| compound | symmetry | system | theory | remark | conduction band minimum below the vacuum level [eV] |
|---|---|---|---|---|---|
| monoclinic In2Tl3I5 | C2/m | (1 0 0) slab, 14.0 Å film | HISS | doubtful: the cells may differ in a second way, such as a distortion that only some of them made, so their differences needn't come from the stated change | 3.14 |